ordered Ga0.5Al0.5P (R3m, No. 160) / r2SCAN meta-GGA / orientationally averaged static dielectric constant ε(0): 10.5 / mean polar optical phonon energy: 54 meV / ⟨ħω_ph⟩: 35 meV
Ba5SrO6 (C2/m, No. 12) / r2SCAN meta-GGA / orientationally averaged static dielectric constant ε(0): 50.6 / mean polar optical phonon energy: 50 meV / ⟨ħω_ph⟩: 21 meV
Ba2PdHfO6 (Fm-3m, No. 225) / r2SCAN meta-GGA / orientationally averaged static dielectric constant ε(0): 22.6 / mean polar optical phonon energy: 64 meV / ⟨ħω_ph⟩: 38 meV
trirutile-type magnesium ditantalate / r2SCAN meta-GGA / orientationally averaged static dielectric constant ε(0): 28.8 / mean polar optical phonon energy: 88 meV / ⟨ħω_ph⟩: 48 meV [experiment: static permittivity = 30.3 (ceramic, microwave frequency)]
Be2SnSiP4 (I-4) / r2SCAN meta-GGA / orientationally averaged static dielectric constant ε(0): 11.0 / mean polar optical phonon energy: 49 meV / ⟨ħω_ph⟩: 42 meV
Cu2CdSiTe2Se2 (Fmm2, No. 42) / r2SCAN meta-GGA / orientationally averaged static dielectric constant ε(0): 12.1 / mean polar optical phonon energy: 22 meV / ⟨ħω_ph⟩: 19 meV
ordered Cd0.875Zn0.125Te (F-43m, No. 216) / r2SCAN meta-GGA / orientationally averaged static dielectric constant ε(0): 10.5 / mean polar optical phonon energy: 21 meV / ⟨ħω_ph⟩: 13 meV
wurtzite-derived beryllium silicon nitride / r2SCAN meta-GGA / orientationally averaged static dielectric constant ε(0): 8.5 / mean polar optical phonon energy: 127 meV / ⟨ħω_ph⟩: 78 meV